Computed values

The (10-10) surface plane of hexagonal GdPt₂In (#194) (film thickness 11.8 Å) was studied in r2SCAN meta-GGA, where its density of states N(E) averaged over approximately E_F ± 0.2 eV equals 0.467 states/eV per atom, its degree of spin polarisation around E_F equals 5.48 % and its largest single-site spin moment (m_max) equals 6.884 Bohr magnetons.
The (111) surface plane of cubic YGa₃ (#221) (film thickness 14.6 Å) was studied in DFT (PBEsol), where its density of states N(E) averaged over approximately E_F ± 0.2 eV equals 0.353 states/eV per atom.
The (110) surface plane of orthorhombic VCr (#74) (film thickness 7.0 Å) was studied in DFT-LDA, where its density of states N(E) averaged over approximately E_F ± 0.2 eV equals 1.056 states/eV per atom.
The (100) surface of CrIr (Cmmm) (5.7 Å film) was studied in r2SCAN meta-GGA (remark: doubtful), where its density of states N(E) averaged over approximately E_F ± 0.2 eV equals 0.784 states/eV per atom, its degree of spin polarisation around E_F equals -4.92 % and its largest single-site spin moment (m_max) equals 3.151 Bohr magnetons.
Within HSE06 hybrid DFT, the (010) surface plane of monoclinic Y₃Ag₂Si₄ (#12) (film thickness 8.4 Å) is found to have a density of states N(E) averaged over approximately E_F ± 0.2 eV of 0.224 states/eV per atom.
Within DFT (PBEsol), the (11-20) surface plane of rhombohedral YHfN₂ (#166) (film thickness 8.2 Å) is found to have a density of states N(E) averaged over approximately E_F ± 0.2 eV of 0.415 states/eV per atom.
The (10-10) surface plane of hexagonal Mg₂RuGa (#194) (film thickness 7.5 Å) was studied in DFT (PBEsol), where its density of states N(E) averaged over approximately E_F ± 0.2 eV equals 0.512 states/eV per atom.
monoclinic Rh₄NiZn (#12) was studied in DFT (PBEsol), where its density of states N(E) averaged over approximately E_F ± 0.2 eV equals 1.441 states/eV per atom.
The (100) surface plane of tetragonal BaPd₂InGe (#129) (film thickness 6.7 Å) was studied in HSE06 hybrid DFT, where its density of states N(E) averaged over approximately E_F ± 0.2 eV equals 0.435 states/eV per atom.
Within DFT (PBEsol), tetragonal Sr₂IrN₂ (#139) is found to have a density of states N(E) averaged over approximately E_F ± 0.2 eV of 0.649 states/eV per atom, a Voigt–Reuss–Hill shear modulus of 42.89 GPa, an aggregate Young's modulus Y (VRH) of 108.7 GPa, an elastic stiffness coefficient c11 of 119.6 GPa, an elastic stiffness coefficient c12 of 49.87 GPa and an elastic stiffness coefficient c13 of 42.56 GPa.
tetragonal Gd₂CoAl₄Ge₂ (#139) was studied in HSE06 hybrid DFT, where its density of states N(E) averaged over approximately E_F ± 0.2 eV equals 0.199 states/eV per atom, its degree of spin polarisation around E_F equals -3.22 % and its largest single-site spin moment (m_max) equals 7.111 Bohr magnetons.
Within SG4, the (100) surface plane of tetragonal Ir₃CuZn₄ (#139) (film thickness 6.3 Å) (remark: doubtful) is found to have a density of states N(E) averaged over approximately E_F ± 0.2 eV of 0.563 states/eV per atom.
Within vdW-DF2, the (001) surface plane of tetragonal BaCaSb (#129) (film thickness 17.6 Å) is found to have a density of states N(E) averaged over approximately E_F ± 0.2 eV of 1.710 states/eV per atom.
Within DFT (PBEsol), the (110) surface plane of tetragonal Ru₂IrSi₃ (#123) (film thickness 6.3 Å) (remark: doubtful) is found to have a density of states N(E) averaged over approximately E_F ± 0.2 eV of 0.408 states/eV per atom.
Within GAM, the (10-10) surface plane of hexagonal UAu₂ (#191) (film thickness 16.6 Å) (remark: not the ground state) is found to have a density of states N(E) averaged over approximately E_F ± 0.2 eV of 2.028 states/eV per atom, a degree of spin polarisation around E_F of 70.20 % and a largest single-site spin moment (m_max) of 3.247 Bohr magnetons.
The (11-20) surface plane of hexagonal Ti₄InSnC₂ (#187) (film thickness 6.2 Å) was studied in DFT (PBEsol), where its density of states N(E) averaged over approximately E_F ± 0.2 eV equals 0.826 states/eV per atom.